Simulation summary

Compound  Symmetry  System  Functional  Remark  Result
orthorhombic YbBr2  Pbcn, no. 60  (110) facet, 10.1 Å thick film  TM  4f levels left out  calculated bandgap 4.35 eV
Sn3Se3S  -  neutral vacant Sn site (next to 1 S and 3 Se) in a sheet, 28-atom host supercell  DFT-PBEsol  -  thickness between the outermost atoms 6.907 Å; average outward displacement of the defect's nearest neighbors -0.289 Å; maximum host-atom displacement Δr_max 1.356 Å
tetragonal Ca4PtAu  P4/mmm, no. 123  (101) facet, 8.1 Å thick film  PET-OMat-S (machine-learned potential)  -  γ_surf 0.40 J m-2
Mn2ZnC  P63/mmc  neutral Zn vacancy, 32-atom cell  DFT-HSE06  -  mean density of states in a window of roughly ±0.4 eV centred on E_F 0.306 states/eV per atom; spin polarization near the Fermi level -10.25 %; net spin magnetic moment per cell 46.22 μ_B; highest spin moment of any atom 3.100 μ_B
rhombohedral Ag6Al  R-3, no. 148  -  DFT-HSE06  doubtful: it includes the strain energy of another functional's geometry  formation energy per atom -0.04 eV/atom
monoclinic Mo3S3SeTe2  Cm, no. 8  sheet, layer count 1  DFT (LDA)  -  hole conductivity effective mass (directional harmonic mean) 0.923 m_e
tetragonal MnNiN2  I-42d, no. 122  (110) facet, 6.0 Å thick film  r²SCAN+rVV10  -  γ_surf 1.76 J m-2
trigonal Ba3AlSb2O9  P-3m1, no. 164  N substituting for O (next to 2 Sb), sublattice concentration 1/18  MACE-MPA-0 (machine-learned potential)  -  substitutional energy 3.73 eV
rhombohedral Ag3VS3Se  R3m, no. 160  neutral native vanadium interstitial, 32-atom host supercell  DFT-r2SCAN  -  net spin magnetic moment per cell 5.004 μ_B; highest spin moment of any atom 2.492 μ_B
tetragonal LaRh2P2  P4/nmm, no. 129  (100) facet, 8.3 Å thick film  DFT-PBEsol  -  mean density of states in a window of roughly ±0.2 eV centred on E_F 0.449 states/eV per atom
LaHf2Pd9  P4/mmm  neutral Hf-on-Pd antisite (site 3 of 4), 24-atom cell, from the pure elements  r²SCAN+SOC  doubtful: it includes the strain energy of another functional's geometry  E_f 2.46 eV
trigonal Ti3MoAl2  P-3m1, no. 164  (10-10) facet, 11.6 Å thick film  DFT (LDA)  -  vacuum work function 4.03 eV
hexagonal ZnTe  P6422, no. 181  Rh substituting for Zn, sublattice concentration 1/12  vdW-DF-cx  doubtful: the moment doesn't fit the electron count, so bands are partly filled on this k-mesh  net spin magnetic moment per cell 0.896 μ_B; highest spin moment of any atom 0.497 μ_B
cubic LaPt4Zn  F-43m, no. 216  Cu substituting for Pt, sublattice concentration 1/16  MACE-MPA-0 (machine-learned potential)  -  substitutional energy 0.29 eV
orthorhombic Ti3HfCN3  Amm2, no. 38  Zr substituting for Ti (next to 1 C and 5 N), doped with 16.7% zirconium  DFT-HSE06  -  mean density of states in a window of roughly ±0.4 eV centred on E_F 0.271 states/eV per atom
monoclinic MgCu5  C2/m, no. 12  (110) facet, 10.0 Å thick film  MS0  -  mean density of states in a window of roughly ±0.2 eV centred on E_F 0.343 states/eV per atom